[r2SCAN] Zr₅CN₄ (R3̄m): volume = 12.3 Å3/atom
[r²SCAN+rVV10] germanium(II) sulfide (P2₁/m), self-trapped electron polaron (remark: The perfect crystal gains by a distortion that a defect or a carrier set off in another calculation, so it is probably unstable at 0 K, and these numbers are for the undistorted form; no self-trapped carrier was found): polaron stabilization energy = 0.00 eV
[r2SCAN] ordered Mg₀.₈Zn₀.₂O (C2/m), (312̄) surface, Mg₄ZnO₅ termination above Mg₄ZnO₅: surface energy γ = 1.03 J m⁻²
[DD-RSH-CAM] HgCd₂O₃ (R3̄m), Hg antisite on the Cd site: ε(1+/0) − Ev = 0.72 eV, donor ionization energy (1+/0) = 1.27 eV
[r²SCAN+rVV10 with HSE06 band edges] Bi₃GaS₆ (Cmc2₁), interstitial S, Δμ at the growth limit of lowest defect ΔHf (remark: further charges may be stable): defect formation energy at the valence band maximum (q = -2) = 4.02 eV
[DD-RSH-CAM] dysprosium sesquioxide (Ia3̄), B-for-Dy substitution, crystallographic site 8a located at 0, 0, 0 (remark: 4f levels left out): ε(4+/3+) − Ev = 1.61 eV, Ec − ε(4+/3+) = 5.30 eV, ε(1+/0) − Ev = 2.35 eV, donor ionization energy (1+/0) = 4.56 eV, acceptor ionization energy (0/1-) = 6.13 eV, Ec − ε(0/1-) = 0.78 eV
[r²SCAN with HSE06 band edges] tetragonal Sr₂ZnMoO₆, F-for-O substitution, Wyckoff position 8h (0.22, 0.3, 0) (remark: further charges may be stable): N_unpaired (q = +1) = 0.00, N_unpaired (q = 0) = 1
[r²SCAN+rVV10] erniggliite (Tl₂SnAs₂S₆), (0001) surface, Tl termination above 3 S, from the bulk band edges: electron affinity (EA) = 3.95 eV
[DD-RSH-CAM] barium tin tetrafluoride (P4/nmm), F-site vacancy, crystallographic site 2c, frac. coords. [0.25, 0.25, 0.81]: ε(1+/0) − Ev = 4.62 eV, donor ionization energy (1+/0) = 1.14 eV, acceptor ionization energy (0/1-) = 5.11 eV, Ec − ε(0/1-) = 0.64 eV
[r²SCAN+rVV10 with HSE06 band edges] AgZn2InTe4 (I-42m), Sn on In's site: N_unpaired (q = +1) = 0.00, N_unpaired (q = 0) = 1, N_unpaired (q = -1) = 0.00
[r²SCAN with HSE06 band edges] c-boron monophosphide, Si-for-B substitution, Δμ at the growth limit of lowest defect ΔHf (remark: further charges may be stable): defect formation energy at the valence band maximum (q = +1) = 0.39 eV, defect formation energy at the valence band maximum (q = 0) = 2.30 eV
[r2SCAN] potassium neodymium double tungstate (C2/m), (111̄) surface, O termination above O, O and WO₂ (remark: 4f levels left out): energy of filled surface states above the top of the valence band = 0.27 eV, isotropic surface stress f (tensile positive) = 1.0 N/m
[r²SCAN with HSE06 band edges] YSc₃O₆ (P2₁/m), F-for-O substitution, 2e position (0.12, 0.25, 0.96), grown under conditions most conducive to this defect: formation energy for EF in the middle of the band gap = -1.69 eV
[HSE06] wurtzite AlN (P63mc), B on Al's site next to O on N's site: pair binding energy (p-type limit, EF = Ev, energy released on pairing) = 0.31 eV, pair binding energy (EF = Ev + Eg/2, energy released on pairing) = 0.85 eV, pair binding energy (n-type limit, EF = Ec, energy released on pairing) = 1.32 eV, pair binding energy (neutral pair from neutral constituents, energy released on pairing) = 1.41 eV
[r2SCAN] ordered GeTe₀.₂Se₀.₈ (C2/m), (101) surface, Ge₅TeSe₄ termination above Ge₅TeSe₄: isotropic surface stress f (tensile positive) = -1.1 N/m
[r²SCAN with HSE06 band edges] TlAlGeS₃ (P2₁/m), Ga-for-Ge substitution, Δμ at the growth limit of lowest defect ΔHf: formation energy for EF in the middle of the band gap = 0.70 eV
[r2SCAN] MnTaV₂O₈ (Cmmm): saturation magnetization = 0.56 T
[r2SCAN] YMg₂ Laves phase, (101̄0) surface, Y₂Mg termination above 2 Mg: surface relaxation Δz of the outer Y atoms (relative to the slab center, outward positive) = -0.21 Å, surface relaxation Δz of the outer Mg atoms (relative to the slab center, outward positive) = 0.10 Å
[r²SCAN with HSE06 band edges] HT-clinoenstatite magnesium metasilicate, Co-for-Mg substitution, 4e site (0, 0.1, 0.25) (remark: further charges may be stable): ZPL position for electron capture by a center of charge +1 = 4.62 eV, structural relaxation energy after a defect of charge +1 captures an electron = 0.92 eV, average vibrational quantum for electron capture by a centre of charge +1 = 93 meV, lower bound on the Huang–Rhys factor S for electron capture in charge state +1 = 9.8, classical energy barrier to non-radiative electron capture by the defect in charge state +1 = 3.75 eV, emission peak energy for radiative electron capture in charge state +1 = 3.71 eV
[r²SCAN+rVV10] barium trisulfide (P4̄2₁m), small hole polaron: polaron stabilization energy = 0.08 eV, level energy relative to the VBM (E − E_VBM) = 0.47 eV, distortion energy E_dist = 0.39 eV
[DD-RSH-CAM] MgCdGe₂As₄ (I4̄), C-for-As substitution: acceptor ionization energy (0/1-) = 0.02 eV, Ec − ε(0/1-) = 1.22 eV
[r2SCAN] SrFe2P2 (I4/mmm), (001) surface, ending in half a plane of Sr over P: E_vac − EF = 1.48 eV
[r²SCAN+rVV10 with HSE06 band edges] Cu₂HgSiTe₂Se₂ (C2), Se antisite on the Te site, Δμ at the growth limit of lowest defect ΔHf: formation energy for EF in the middle of the band gap = 0.06 eV
[r2SCAN] C40 tantalum disilicide (P6₂22), dilute Ir impurity (remark: it replaces Ta): dissolution enthalpy under solute-saturated conditions = 1.75 eV, solute misfit volume = -4.2 Å³ per solute atom, strongest solute–vacancy binding energy among neighboring sites = 0.87 eV